DFT results

Crystal	Symmetry	Functional	Result
Ca5F2N4Nb	Amm2	r²SCAN	shortest Nb–N distance 1.95 angstrom; shortest Ca–N distance 2.27 angstrom; shortest Ca–F distance 2.36 angstrom
Mn2Ni3O24P6V	P1	r²SCAN+U	shortest P–O distance 1.48 angstrom; shortest V–O distance 1.76 angstrom; shortest Ni–O distance 1.89 angstrom; shortest Mn–O distance 1.97 angstrom
BiF12Mg3Rb2	R-3m	r²SCAN	shortest Mg–F distance 1.93 angstrom; shortest Bi–F distance 2.14 angstrom; shortest Rb–F distance 3.05 angstrom
Mn3As	I4/mmm	r²SCAN	shortest Mn–As distance 2.67 angstrom; shortest Mn–Mn distance 2.67 angstrom
IrMn3Nb2	C2	r²SCAN	shortest Mn–Mn distance 2.42 angstrom; shortest Mn–Ir distance 2.53 angstrom; shortest Nb–Ir distance 2.82 angstrom
CsS2U	R-3m	r²SCAN+rVV10	shortest U–S distance 2.83 angstrom; shortest Cs–S distance 3.48 angstrom
AuClCs3	P21/m	r²SCAN+rVV10	shortest Cs–Cl distance 3.45 angstrom; shortest Cs–Au distance 3.54 angstrom
Br3Cs6I2	C2/m	r²SCAN+rVV10	shortest Cs–Br distance 3.62 angstrom; shortest Cs–I distance 3.81 angstrom